According to HSE06, O_P-Si_Ga in zinc-blende GaP (remark: O_P–Si_Ga(-2) has rearranged away from the named sites) has an E_b for n-type limit, E_F = E_c (positive means attraction) of 1.58 eV.
At the HSE06 level, Mg_Hf-Sc_Hf in orthorhombic HfO₂ [Pca2₁] (remark: the host may rearrange around Mg_Hf(0)) shows an E_b for neutral pair from neutral constituents (positive means attraction) of 0.98 eV.
At the HSE06 level, La_Zr-Y_Zr in tetragonal ZrSiO₄ [I4₁/amd] (remark: a lower state of La_Zr–Y_Zr(+1) may be missing) shows an E_b for p-type limit, E_F = E_v (positive means attraction) of 0.22 eV.
According to r2SCAN, Hf_Y-Oᵢ in cubic Y₂O₃ [Ia3̄] has an E_b for (Hf_Y–Oᵢ)²⁺ from Hf_Y¹⁺ + Oᵢ¹⁺ (positive means attraction) of -0.19 eV, an E_b for (Hf_Y–Oᵢ)¹⁺ from Hf_Y¹⁺ + Oᵢ⁰ (positive means attraction) of 0.14 eV, an E_b for (Hf_Y–Oᵢ)¹⁻ from Hf_Y¹⁺ + Oᵢ²⁻ (positive means attraction) of 0.54 eV and an E_b for (Hf_Y–Oᵢ)²⁻ from Hf_Y⁰ + Oᵢ²⁻ (positive means attraction) of 0.15 eV.
At the r2SCAN level, Ge_Zr-Ti_Zr in monoclinic ZrO₂ shows an E_b for (Ge_Zr–Ti_Zr)¹⁺ from Ge_Zr¹⁺ + Ti_Zr⁰ (positive means attraction) of 0.31 eV, an E_b for (Ge_Zr–Ti_Zr)⁰ from Ge_Zr⁰ + Ti_Zr⁰ (positive means attraction) of 0.18 eV, an E_b for (Ge_Zr–Ti_Zr)²⁻ from Ge_Zr²⁻ + Ti_Zr⁰ (positive means attraction) of 0.22 eV and an E_b for (Ge_Zr–Ti_Zr)³⁻ from Ge_Zr²⁻ + Ti_Zr¹⁻ (positive means attraction) of -0.11 eV.
According to PBE0, Ga_Si-Mg_Si in alpha-quartz SiO₂ (remark: the host may rearrange around Mg_Si(0)) has an E_b for (Ga_Si–Mg_Si)⁰ from Ga_Si⁰ + Mg_Si⁰ (positive means attraction) of 2.38 eV and an E_b for (Ga_Si–Mg_Si)¹⁻ from Ga_Si¹⁻ + Mg_Si⁰ (positive means attraction) of 1.13 eV.
At the HSE06 level, C on N's site next to Ge on Si's site in β-Si3N4 [P63/m] shows an E_b for p-type limit, E_F = E_v (positive means attraction) of 0.30 eV, an E_b for E_F = E_v + E_g/2 (positive means attraction) of 0.23 eV and an E_b for neutral pair from neutral constituents (positive means attraction) of 0.22 eV.
According to PBE0, Ge on La's site next to interstitial H in hexagonal La2O3 [P-3m1] (remark: some electrons of Ge_La–H_i(-3) may be the host's own; the host may rearrange around Ge_La–H_i(-3)) has an E_b for (Ge_La–Hᵢ)³⁻ from Ge_La²⁻ + Hᵢ¹⁻ (positive means attraction) of -0.22 eV.
At the r2SCAN level, La on Ca's site next to interstitial H in CaF2 [Fm-3m] (remark: La_Ca–H_i(+2) is lower with its parts further apart) shows an E_b for (La_Ca–Hᵢ)²⁺ from La_Ca¹⁺ + Hᵢ¹⁺ (positive means attraction) of -1.26 eV.
According to HSE06, Al_Zn-Cl_Te in cubic ZnTe [F4̄3m] (remark: Al_Zn–Cl_Te can rearrange into a lower defect) has an E_b for p-type limit, E_F = E_v (positive means attraction) of -0.23 eV and an E_b for E_F = E_v + E_g/2 (positive means attraction) of -0.23 eV.
According to PBE0, C on O's site next to Ga on Al's site in α-Al2O3 [R-3c] has an E_b for (C_O–Ga_Al)⁰ from C_O⁰ + Ga_Al⁰ (positive means attraction) of 0.30 eV.
At the HSE06 level, Mg_Cu-Mg_Cu in cubic Cu₂O [Pn3̄m] (remark: the host may rearrange around Mg_Cu–Mg_Cu(0); the host may rearrange around Mg_Cu(-1)) shows an E_b for n-type limit, E_F = E_c (positive means attraction) of 1.45 eV.
At the PBE0 level, Al_Si-Si_Hf in tetragonal HfSiO₄ [I4₁/amd] (remark: Al_Si–Si_Hf can rearrange into a lower defect; the host may rearrange around Al_Si–Si_Hf(+2); the host may rearrange around Si_Hf(+2)) shows an E_b for (Al_Si–Si_Hf)²⁺ from Al_Si⁰ + Si_Hf²⁺ (positive means attraction) of 0.78 eV.
At the PBE0 level, As on Ge's site next to interstitial H in rutile GeO2 [P42/mnm] shows an E_b for (As_Ge–Hᵢ)²⁺ from As_Ge¹⁺ + Hᵢ¹⁺ (positive means attraction) of -0.37 eV and an E_b for (As_Ge–Hᵢ)⁰ from As_Ge¹⁻ + Hᵢ¹⁺ (positive means attraction) of 0.86 eV.
At the HSE06 level, B on Ga's site next to C on Ga's site in wurtzite GaN [P63mc] shows an E_b for p-type limit, E_F = E_v (positive means attraction) of 0.99 eV, an E_b for E_F = E_v + E_g/2 (positive means attraction) of 0.61 eV, an E_b for n-type limit, E_F = E_c (positive means attraction) of 0.61 eV and an E_b for neutral pair from neutral constituents (positive means attraction) of 0.61 eV.
According to r2SCAN, Al_In-Mo_In in bixbyite In₂O₃ has an E_b for (Al_In–Mo_In)³⁺ from Al_In⁰ + Mo_In³⁺ (positive means attraction) of 0.15 eV, an E_b for (Al_In–Mo_In)²⁺ from Al_In⁰ + Mo_In²⁺ (positive means attraction) of 0.08 eV and an E_b for (Al_In–Mo_In)¹⁺ from Al_In⁰ + Mo_In¹⁺ (positive means attraction) of -0.01 eV.